CH3CH(CH2)NC(CH2)N(ads) → CH3C(CH2)NC(CH2)N(ads) + H(ads) on NiSi(111) with mixed Ni/Si termination by RPBE//rev-vdW-DF2 (remark: not checked against measurements) -> energy change of the surface reaction, each species adsorbed on its own 0.20 eV